Calculated properties

- Ti3SnO7 (space group P2_1/m, #11), (011) facet: DFT-r2SCAN surface energy 0.57 J/m²
- ordered Hg0.25Zn0.75Sb2 (space group P2_1, #4), (102) facet: DFT-r2SCAN surface energy 0.37 J/m²
- CuGaGeSiAsP3 (space group P1, #1), (02-1) facet: DFT-r2SCAN surface energy 0.94 J/m²
- Tl3BiO3 (space group P2_13, #198), (211) facet: DFT-r2SCAN (remark: perhaps lowered by a distortion) surface energy 0.19 J/m²